Computed values

1. orthorhombic NaCo2O4 (Pmmn, no. 59): r²SCAN ΔEf -1.4 eV/atom
2. orthorhombic Y4FeI4 (Ibam, no. 72): r2SCAN+rVV10 ΔEf -1.0 eV/atom
3. orthorhombic LuThIr (Pnma, no. 62): r²SCAN ΔEf -0.7 eV/atom
4. hexagonal Li8CrO6 (P6_3cm, no. 185): r²SCAN ΔEf -2.1 eV/atom
5. rhombohedral Li2HgO2 (R-3, no. 148): r²SCAN ΔEf -1.4 eV/atom
6. monoclinic C4H2O4 (P2_1/m, no. 11): r2SCAN+rVV10 ΔEf -0.6 eV/atom
7. Na2ThS3 (R-3): HSEsol ΔEf -1.8 eV/atom
8. tetragonal U2Ni2In (P4/mbm, no. 127): r²SCAN ΔEf -0.2 eV/atom
9. rhombohedral Co5Mo7N12 (R-3, no. 148): r²SCAN ΔEf -0.4 eV/atom
10. monoclinic KTh2SbTe3 (Cc, no. 9): r2SCAN+rVV10 ΔEf -1.3 eV/atom
11. EuCuScTe3 (Cmcm): HSE ΔEf -1.3 eV/atom
12. Rb2LiInF6 (C2/c), no spin: r²SCAN ΔEf -3.0 eV/atom